Simulation summary

Co2GaGe (P-6m2); DFT-r2SCAN; V/N: 13 Å3/atom
thallium silver molybdenum sulfide TlAgMoS$_4$ (I$\bar{4}$, no. 82); r2SCAN+rVV10; V/N: 25 Å3/atom